When olivine-type Ca2Se4Si is calculated with DFT (r2SCAN), the ρ is 3.55 g/cm³, the energy relative to competing phases is -1 meV/atom and the cohesive energy (E_coh) is 4.26 eV/atom. We ran r2SCAN+rVV10 on monoclinic LiO8Ta3 in P21/c, no. 14 and found that its ρ is 8.31 g/cm³, its energy relative to competing phases is -10 meV/atom and its cohesive energy (E_coh) is 7.20 eV/atom. When triclinic C16GaTa8Zr7 in P-1, no. 2 is calculated with DFT (r2SCAN), the ρ is 10.25 g/cm³, the cohesive energy (E_coh) is 7.87 eV/atom and the density of states at the Fermi energy is 0.243 per eV per atom. When tetragonal Ru2Si2Th in I4/mmm, no. 139 is calculated with DFT (r2SCAN), the ρ is 9.44 g/cm³, the cohesive energy (E_coh) is 6.57 eV/atom and the density of states at the Fermi energy is 0.45 per eV per atom. When rhombohedral Br6CaRb4 in R-3c, no. 167 is calculated with DFT (r2SCAN), the ρ is 3.43 g/cm³, the energy relative to competing phases is -11 meV/atom and the cohesive energy (E_coh) is 3.29 eV/atom. We ran DFT (r2SCAN) on rhombohedral CTa3 in R-3m, no. 166 and found that its ρ is 15.32 g/cm³, its energy relative to competing phases is 98 meV/atom, its cohesive energy (E_coh) is 8.25 eV/atom and its density of states at the Fermi energy is 0.44 per eV per atom. We ran DFT (r2SCAN) on NiCu5 in Cmmm and found that its ρ is 9.28 g/cm³, its energy relative to competing phases is 14 meV/atom, its cohesive energy (E_coh) is 4.01 eV/atom and its density of states at the Fermi energy is 0.35 per eV per atom. We ran r2SCAN+U on Mg4Mn5Te3O18 in C2/c and found that its ρ is 4.85 g/cm³ and its energy relative to competing phases is 44 meV/atom.